First-principles data

r2SCAN run on Pd₇PbAs₂ (I4/mmm, #139) finished: R at 589 nm = 58.74 %, refractive index at 589 nm = 2.416, imaginary refractive index (589 nm) = 3.428, refractive index at 193 nm = 1.533, imaginary refractive index (193 nm) = 1.517